First-principles data

At the DD-r2SCANH level, a neutral Ga-on-P antisite in Ga3NP2 (Imm2) (30-atom cell) shows a computed width of the largest electronic gap close to EF of 0.905 eV and a computed E_LUMO − E_HOMO of 0.905 eV.

At the DD-PBE0 level, Ba4SSe3 (R-3m, No. 166) shows a computed width of the largest electronic gap close to EF of 3.321 eV and a computed E_LUMO − E_HOMO of 3.321 eV.

According to optPBE-vdW, a two-dimensional structure of GeS4Se4Sn3 has a computed width of the largest electronic gap close to EF of 0.555 eV and a computed E_LUMO − E_HOMO of 0.555 eV.

At the r2SCAN+rVV10 level, Ba5O15Ta4 (P-3m1, No. 164) shows a computed width of the largest electronic gap close to EF of 3.579 eV and a computed E_LUMO − E_HOMO of 3.579 eV. Experiment gives it a band gap of 4.06 eV (undoped).